Simulation summary

* a-InZnO (In:Zn = 1:5), Zn atom (bonded to 5 O; 3.89 Å from the defect) at an O vacancy holding one H (charge +1; as H on metal; the missing O was bonded to 1 In and 3 Zn; nearest metals Zn at 1.9 Å, Zn at 2.0 Å, In at 2.4 Å, Zn at 2.8 Å and Zn at 3.1 Å): r2SCAN (remark: such values missed their lab check; a learned potential made the glass) C_Q(⁶⁷Zn) 21.1 MHz, quadrupolar asymmetry 0.45
* CuAl2 (I4/mcm, tetragonal), V(Cu) center: RPBE + transition-state theory with r2SCAN vibrations (remark: the same calculation in r2SCAN missed its lab check on diffusion in compounds) log10 of the defect diffusion coefficient along the c axis in cm²/s at 300 °C -7.7